Calculated properties

Q: What does r²SCAN give for Cs2TiBr5I (I4mm)?
A: The mean atomic volume is 36.9 Å³/atom.

Task: estimate the vdW-DF3-opt1 result for a 2D sheet of Y2GeCl2.
Answer: electron affinity χ 4.36 eV

Task: estimate the r2SCAN+D3(BJ)-ATM result for La3BiSe2(10-10) surface (P-3m1) (slab thickness = 11.4 Å).
Answer: work function φ 2.93 eV

Q: What does MACE-MPA-0+D3(BJ) (machine-learned potential) give for a neutral B vacancy defect (site 1 of 2) in Ba2YB2O6Cl (P21/m) (relative to the pure elements, supercell of 48 atoms)?
A: The formation energy E_f is 8.32 eV.

Q: What does r²SCAN give for Cu2HgSiSe2Te2 (Aem2)?
A: The mean atomic volume is 25.5 Å³/atom.

Q: What does PBEsol give for Ba5Al5Si (P-6m2)?
A: The electronic DOS in a window of about ±0.4 eV centered on the Fermi energy is 0.526 states/eV per atom.

Task: estimate the HISS result for a 2D sheet of TaMo2S3Se3 (Cm) (2L).
Answer: theoretical bandgap 0.00 eV

Q: What does optB88-vdW give for a neutral Ca vacancy defect in rubidium calcium trichloride (R3c) (40-atom simulation cell)?
A: The theoretical largest eigenvalue gap in the neighborhood of the Fermi level is 5.251 eV and the theoretical energy gap between occupied and unoccupied states is 0.000 eV.

Task: estimate the PBEsol result for a neutral As vacancy defect (8-fold site) in RbZn4As3 (P4/mmm) (32-atom simulation cell) (remark: doubtful).
Answer: total magnetic moment per cell 0.000 μB and largest atomic spin magnetic moment 0.000 μB

Q: What does PBEsol give for Pb substituting for Ba in BaCaCuO3 (P-1) (1 in 6)?
A: The electronic DOS in a window of about ±0.4 eV centered on the Fermi energy is 0.128 states/eV per atom.

Q: What does r²SCAN give for a neutral Ru vacancy (site 1 of 3) in La2Ru3CoGa4 (P-4m2) (30-atom cell)?
A: The electronic DOS in a window of about ±0.4 eV centered on the Fermi energy is 0.680 states/eV per atom.

Q: What does HSE06 give for LaPd2Au (Pmma) (remark: doubtful: it includes the strain energy of another functional's geometry)?
A: The ΔHf is -0.87 eV atom⁻¹.

Task: estimate the B1WC result for a Ni atom occupying a Mn lattice site in MnRh2S4 (I41/amd) (1 out of 4).
Answer: theoretical largest eigenvalue gap in the neighborhood of the Fermi level 0.803 eV, theoretical energy gap between occupied and unoccupied states 0.803 eV, total magnetic moment per cell 3 μB and largest atomic spin magnetic moment 4.262 μB

Q: What does r2SCAN+SOC give for BaLa3(110) surface (P4/mmm) (slab thickness = 13.1 Å)?
A: The surface formation energy is 0.56 J m-2.

Q: What does PBEsol give for K2Ag2GeS4(001) surface (Fddd) (slab thickness = 15.5 Å)?
A: The electron affinity χ is 3.07 eV.

Q: What does r²SCAN give for neutral antisite Zr on the Ni sublattice (site 3 of 4) in Zr2TiNi9 (P4/mmm) (48-atom simulation cell)?
A: The average nearest-neighbor outward relaxation at the defect site is 0.099 Å and the max. displacement of host atoms is 0.167 Å.

Q: What does HSE06 give for Y4CSn2(100) surface (I4/mmm) (slab thickness = 4.7 Å)?
A: The ionisation energy is 3.23 eV.

Q: What does AM05 give for KRuO3(10-11) surface (R-3m) (slab thickness = 17.9 Å) (remark: doubtful: it includes the strain energy of another functional's geometry)?
A: The surface formation energy is 0.48 J m-2.

Q: What does HSE06 give for iridium(IV) fluoride(100) surface (Fdd2) (slab thickness = 14.0 Å)?
A: The ionisation energy is 7.61 eV.

Q: What does BEEF-vdW give for FePd6Zn5(100) surface (C2/m) (slab thickness = 13.0 Å) (remark: doubtful: it includes the strain energy of another functional's geometry)?
A: The surface formation energy is 1.10 J m-2.

Task: estimate the r²SCAN result for a neutral O interstitial in Ni3Fe (Cm) (32-atom simulation cell).
Answer: electronic DOS in a window of about ±0.4 eV centered on the Fermi energy 0.853 states/eV per atom, spin polarization near the Fermi level -66.47 %, total magnetic moment per cell 40.83 μB and largest atomic spin magnetic moment 3.071 μB

Q: What does r²SCAN give for neutral antisite Pd on the Au sublattice in PdAuSnBi (P3m1) (36-atom simulation cell)?
A: The electronic DOS in a window of about ±0.4 eV centered on the Fermi energy is 0.438 states/eV per atom.

Task: estimate the vdW-DF2 result for Hf3ZrCo4Zn4 (Cm) (remark: doubtful: it includes the strain energy of another functional's geometry).
Answer: energy of mixing ΔE_mix (reference states: ZrCoZn and HfCoZn, both in space group Cmcm) 0.125 meV atom⁻¹

Task: estimate the optB88-vdW result for ordered YZn2Ga0.5Al1.5 (P-4m2).
Answer: electronic DOS in a window of about ±0.4 eV centered on the Fermi energy 0.280 states/eV per atom